Computed values

Within r²SCAN+rVV10, Co2Sb2Se5 in Pmc2_1, No. 26 is found to have a formation energy of -0.21 eV/atom.
Within r²SCAN+rVV10, Ga2SiTe5 in I-42d is found to have a magnetic moment of 0.00 Bohr magnetons per atom.
Ca2Nd2Sn2O in I4/mmm, No. 139 was studied in PBEsol, where its formation energy equals -1.32 eV/atom.
Within r2SCAN, InGa5N4 in Cmc21 is found to have a formation energy of -0.38 eV/atom.
NbCr4C3 in R-3m, No. 166 (u: 5.2, double counting: fixed, bands: pbesol, kelvin: 600) was studied in PBEsol+DMFT at 600 K with U = 5.2 eV and a fixed double counting, where its relative DMFT spectral weight of the magnetic ions at the poorer gap edge (taken as 0 for no gap or a gap set by a wide band) equals 0.00 %.
CuMgZnInSe4 (101) in I-4, No. 82 was studied in r²SCAN+rVV10, where its E_surf equals 0.64 J/m².
Within r2SCAN, VO(OH) (vanadium(III) oxide hydroxide) in Pna2_1, No. 33 is found to have a cell volume per atom of 8.2 Å³/atom.
Within r²SCAN+rVV10, TlInSiF6 in Fm-3m is found to have a cell volume per atom of 16.1 Å³/atom.